Computed values

chalcopyrite In$_{0.5}$Al$_{0.5}$As, negative charge carriers (e⁻) by r²SCAN + spin-orbit coupling → Seebeck coefficient at 600 K (doping 1e+18 per cm³) -281 μV/K, Seebeck coefficient at 600 K (doping 1e+19 per cm³) -119 μV/K, Seebeck coefficient at 600 K (doping 1e+20 per cm³) -108 μV/K